RPBE on rescaled rev-vdW-DF2 geometries run on Ni_Al defect 2.1 Å beneath the Al/Co-terminated (110) surface of CoAl (remark: the same calculation in rev-vdW-DF2 missed its lab check on pure metals; magnetic, but relaxed without spin) finished: substitutional formation energy referenced to ferromagnetic solid Ni and to solid Al = 1.63 eV, segregation energy E_seg with respect to the same type of site at a depth of 4.1 Å (negative if this site is favoured) = -0.09 eV
LDA run on gallium- and tantalum-doped TiO2 anatase (2 Ga and 2 Ta in place of titanium in 8 formula units), most stable configuration found, fully relaxed cell (remark: the same calculation in r2SCAN+rVV10 missed its lab check; these methods wrongly put other TiO2 phases below rutile) finished: total-energy difference (this phase minus rutile) = 0.9 meV per formula unit
rev-vdW-DF2 run on CH3C(CH)NH2 adsorbed on Rh(111) (remark: this method missed its lab check) finished: ΔE_form with CH4, NH3 and H2 gases as the energy reference = 1.63 eV
HSE06-D3(BJ) on r2SCAN+rVV10 geometries run on isolated He atom on a free-standing pristine graphene sheet (remark: r2SCAN+rVV10 missed its lab check on the few such cases measured) finished: adsorption energy E_ads in the physisorbed state (negative when bound) = -0.022 eV